Simulation summary

antipolar o-HfO<sub>2</sub> (Pbca) with Ti substituted at 37.5% of the cation sites, relaxed lattice parameters and positions (zero stress), one Hf<sub>20</sub>Ti<sub>12</sub>O<sub>64</sub> SQS, no configurational averaging
functional: GGA-PBEsol
remark: not checked against measurements
shortest lattice parameter of the pseudocubic cell: 4.872 angstrom
b<sub>pc</sub> (a<sub>pc</sub> ≤ b<sub>pc</sub> ≤ c<sub>pc</sub>): 4.953 angstrom
largest pseudocubic lattice parameter: 5.121 angstrom

polar Pca2₁ phase of HfO<sub>2</sub> with 3.12 cat.% Ca and compensating vacancies on 1.56% of O sites, in-plane lattice fixed to the polar phase's (111) plane at +2% biaxial strain, most stable orientation of this phase, one Hf<sub>31</sub>CaO<sub>63</sub> special quasirandom structure
functional: GGA-PBEsol
remark: not checked against measurements
shortest lattice parameter of the pseudocubic cell: 5.064 angstrom
b<sub>pc</sub> (a<sub>pc</sub> ≤ b<sub>pc</sub> ≤ c<sub>pc</sub>): 5.091 angstrom
largest pseudocubic lattice parameter: 5.278 angstrom

tetragonal P42/nmc ZrO<sub>2</sub> with Ga substituting 6.25% of the cation sites and charge-compensating vacancies on 1.56% of the O sites, in-plane lattice fixed to the polar phase's (111) plane at 0% biaxial strain, most stable orientation of this phase, one Zr<sub>30</sub>Ga<sub>2</sub>O<sub>63</sub> special quasirandom structure
functional: GGA-PBEsol
remark: not checked against measurements
shortest lattice parameter of the pseudocubic cell: 5.059 angstrom
b<sub>pc</sub> (a<sub>pc</sub> ≤ b<sub>pc</sub> ≤ c<sub>pc</sub>): 5.068 angstrom
largest pseudocubic lattice parameter: 5.186 angstrom

Pbca HfO<sub>2</sub> with 6.25% W on the cation sublattice and 3.12% of the cation sites left vacant for charge compensation, relaxed lattice parameters and positions (zero stress), one Hf<sub>29</sub>W<sub>2</sub>O<sub>64</sub> SQS, no configurational averaging
functional: r2SCAN meta-GGA
remark: not checked against measurements
shortest lattice parameter of the pseudocubic cell: 4.990 angstrom
b<sub>pc</sub> (a<sub>pc</sub> ≤ b<sub>pc</sub> ≤ c<sub>pc</sub>): 5.056 angstrom
largest pseudocubic lattice parameter: 5.216 angstrom

monoclinic (P21/c) HfO2 with Yb on 6.25% of the cation sites and compensating vacancies on 1.56% of the O sites, stress-free, one quasi-random Hf30Yb2O63 cell
functional: GGA-PBEsol
remark: not checked against measurements
shortest lattice parameter of the pseudocubic cell: 5.114 angstrom
b<sub>pc</sub> (a<sub>pc</sub> ≤ b<sub>pc</sub> ≤ c<sub>pc</sub>): 5.188 angstrom
largest pseudocubic lattice parameter: 5.282 angstrom

P21/c monoclinic phase of Hf<sub>0.5</sub>Zr<sub>0.5</sub>O<sub>2</sub> with Ge dopants occupying 25% of cation sites, relaxed lattice parameters and positions (zero stress), one Hf<sub>12</sub>Zr<sub>12</sub>Ge<sub>8</sub>O<sub>64</sub> SQS, no configurational averaging
functional: r2SCAN+rVV10
remark: not checked against measurements; the monoclinic phase is strongly distorted
shortest lattice parameter of the pseudocubic cell: 4.998 angstrom
b<sub>pc</sub> (a<sub>pc</sub> ≤ b<sub>pc</sub> ≤ c<sub>pc</sub>): 5.017 angstrom
largest pseudocubic lattice parameter: 5.362 angstrom

antipolar orthorhombic (Pbca) ZrO2 with Sr on 3.12% of the cation sites and compensating vacancies on 1.56% of the O sites, clamped to the polar phase's (111) plane at +3% biaxial strain, in its own lowest orientation, one quasi-random Zr31SrO63 cell
functional: GGA-PBEsol
remark: not checked against measurements
shortest lattice parameter of the pseudocubic cell: 5.116 angstrom
b<sub>pc</sub> (a<sub>pc</sub> ≤ b<sub>pc</sub> ≤ c<sub>pc</sub>): 5.151 angstrom
largest pseudocubic lattice parameter: 5.325 angstrom

tetragonal P42/nmc ZrO<sub>2</sub> with Gd substituting 12.5% of the cation sites and charge-compensating vacancies on 3.12% of the O sites, relaxed lattice parameters and positions (zero stress), one Zr<sub>28</sub>Gd<sub>4</sub>O<sub>62</sub> SQS, no configurational averaging
functional: r2SCAN meta-GGA
remark: not checked against measurements
shortest lattice parameter of the pseudocubic cell: 5.152 angstrom
b<sub>pc</sub> (a<sub>pc</sub> ≤ b<sub>pc</sub> ≤ c<sub>pc</sub>): 5.154 angstrom
largest pseudocubic lattice parameter: 5.185 angstrom